DFT results

formula; method; remark; formation energy [eV/atom]
D019 Mg3Al; MS2; doubtful: it includes the strain energy of another functional's geometry; 0.01